Calculated properties

Task: estimate the ωB97M-V/SMD//B3LYP-D4 result for the aqueous cleavage of the Si-N bond of Si(NH2)(OH)2-N(SiH3)2 (a cluster model of silicon nitride) by H2PO4⁻ (3 further explicit waters, etchant at 1 mol/L, associative path) (remark: this method missed its lab check).
Answer: electronic energy of the product complex relative to the separated reactants -80.9 kJ/mol